First-principles data

We ran PBEsol ΔSCF on r²SCAN+rVV10 geometries on a C atom (bonded to 3 H and C; one of 12 alike) of intact adsorbed Hf(OtBu)4 on Ru(0001) with a quarter monolayer of atomic oxygen adsorbed at hcp hollows in a (2×2) arrangement (coverage = 0.57/nm2) (remark: not checked against measurements; a bond of the surface opens) and found that its core-level C 1s binding-energy shift (relative to C bonded to 3 H and C in gaseous Hf(OtBu)4, after adding the adsorbate-free surface's work function) is -0.13 eV. We ran r²SCAN ΔSCF on r²SCAN+rVV10 geometries on a C atom (bonded to O and W; one of 5 alike) of intact adsorbed W(CO)6 on bare m-ZrO2(-111) surface (coverage = 0.75/nm2) (remark: its lab check passed, but had no case like this) and found that its C 1s binding energy (referenced to the vacuum level of the adsorbate-free surface, calibrated to one measured line) is 291.42 eV. We ran r²SCAN+rVV10 on the band of the bend of SiH bonded to B, C and two Si (the higher in wavenumber of 2 such; one mode per cell) at the reacting site after the step BH3(g) → BH2* + H* (at the two atoms of one dimer (bare Si and bare C)) on clean 2×1-reconstructed Si(001) surface (in-plane cell area of 2.4 nm²) (remark: the product may have lower forms) and found that its harmonic normal-mode frequency is 672 1/cm. When the overall reaction W(CH3)6(g) + 6 H2O(g) → W(s) + 6 CO(g) + 15 H2(g) is calculated with optB88-vdW//rev-vdW-DF2 (remark: this method missed its lab check, putting depositions too far uphill), the electronic energy change of the reaction, ΔE is 8.79 eV, the Gibbs free energy change at 200 °C for gaseous reactants and products each at 1 bar is -2.41 eV, the Gibbs free energy change at 300 °C for gaseous reactants and products each at 1 bar is -4.13 eV and the Gibbs free energy change at 400 °C for gaseous reactants and products each at 1 bar is -5.89 eV. We ran binary-encounter-Bethe (BEB) theory on G0W0 levels//ωB97X-D3(BJ) on gaseous RuCp(allyl) (name: (allyl)(cyclopentadienyl)ruthenium) (remark: not checked against measurements) and found that its electron collisional ionisation rate coefficient in a Maxwellian plasma with kT_e = 2 eV is 2.1e-15 m³/s, its electron collisional ionisation rate coefficient in a Maxwellian plasma with kT_e = 3 eV is 1.1e-14 m³/s, its electron collisional ionisation rate coefficient in a Maxwellian plasma with kT_e = 5 eV is 5.5e-14 m³/s and its electron collisional ionisation rate coefficient in a Maxwellian plasma with kT_e = 10 eV is 2.3e-13 m³/s. When the band of the Hf-N stretch of N bonded to two C and Hf (mixed with the rock of CH3 bonded to C; the higher in wavenumber of 2 such; one mode per cell) at the reacting site before the step O-H* + O-Hf(NEtMe)3* → (O)2Hf(NEtMe)2* + HNEtMe (earlier: Hf(NEtMe)4 binds at O-H and loses NEtMe as HNEtMe) on amorphous SiO2 surface with 4.1 OH groups per nm² (in-plane cell area of 1.5 nm²) is calculated with PBEsol (remark: such values missed their lab check in r2SCAN+rVV10; one small patch, and a learned potential made the glass), the harmonic normal-mode frequency is 570 1/cm. When MoOCl4 adsorbed on Mo(321) with an Al precoverage of 5.4 nm⁻² (in-plane cell area 1.11 nm²) is calculated with rev-vdW-DF2 (remark: an adsorbed state may be short-lived; it may split as it lands), the adsorbate net charge from Bader charge analysis is -2.90 e, the adsorption-induced work function shift Δφ is 0.73 eV and the top harmonic vibrational frequency of the adsorbed species is 497 1/cm. When an Al atom (in C2H6Al; bonded to 2 C, and to 4 Cu of the surface) of the adsorbed product of the step AlMe3 → AlMe2* + Me* on bare Cu(100) (coverage 0.99 per nm²) is calculated with RPBE ΔSCF on r²SCAN+rVV10 geometries (remark: its lab check passed, but had no case like this; its calibration, in a metal, may not carry over; the product may have lower forms), the Al 2p3/2 binding energy (referenced to the Fermi level, calibrated to one measured line) is 72.40 eV.